BiAsS3(010) surface in Pnma, slab thickness = 7.5 Å by vdW-DF3-opt2 -> ionization potential 5.49 eV
Ti3ZnO in Cmcm, neutral zinc vacancy defect (VZn), 30-atom host supercell by HSE06 -> average DOS within approximately ±0.4 eV of the Fermi level 0.477 states/eV per atom
ordered PbSe0.8Te0.2(001) surface in I4/mmm, slab thickness = 15.4 Å by HSE06 -> E_vac − E_CBM 3.74 eV
FePt2(10-10) surface in P-62m, slab thickness = 19.1 Å by PBEsol -> average DOS within approximately ±0.2 eV of the Fermi level 0.822 states/eV per atom, spin polarization around the Fermi energy -41.83 %, highest spin moment of any atom 3.189 Bohr magnetons
Na3InCl6 in R-3, neutral sodium self-interstitial (Na_i), 30-atom host supercell by r2SCAN -> maximum host-atom displacement 0.560 Å
Pt6Ga8Si in R-3, (0001) surface, 10.5 Å film by r2SCAN -> surface energy 1.18 J/m2
SrCaAuAg, thin (110)-oriented layer, with a thickness of about 8 Å by rev-vdW-DF2 -> WF 2.87 eV
dreyerite (BiVO4), phosphorus-on-vanadium substitution (P_V), P doping level: 12.5% by HISS -> calculated largest spacing between adjacent energy levels near the Fermi level 4.615 eV, calculated energy gap between occupied and unoccupied states 4.615 eV
BaPtZnIn in R3m by PBEsol (remark: without LO-TO splitting) -> highest optical phonon frequency at Γ 187 1/cm
BaPdIn in P213 by PBEsol -> E_form -0.55 eV per atom
Ti2VGe2 in P4/mbm by SevenNet-0 (machine-learned potential) -> polycrystalline shear modulus in the Voigt-Reuss-Hill approximation 35.76 GPa, modulus of elasticity (Hill average) 98.07 GPa, c11 173.7 GPa, c12 127.3 GPa, c13 103.9 GPa, c33 142.1 GPa
NaAlSi(100) surface in P4/nmm, slab thickness = 12.3 Å by r2SCAN -> E_vac − E_CBM 3.29 eV